Calculated properties

Q: What does r²SCAN give for the (11-20) surface of InSn4 (space group P6/mmm)?
A: The E_vac − EF is 4.15 eV.